Computed values

formula; symmetry; functional; magnetization M [μ_B/atom]
MnAl5; P6322; r²SCAN; 0.00
ZrMgSc2; #160; r²SCAN; 0.03